{"compound": "Ca6Sc2O", "space_group": "No. 225", "method": "vdW-DF3-opt1", "density of states within about 0.2 eV of the Fermi energy [states/eV per atom]": 1.890}
{"compound": "C4H10N2O2", "space_group": "No. 62", "system": "(100) biaxial strain, ε = +0.8%", "method": "rVV10", "electron effective mass m* [m_e]": 2.20}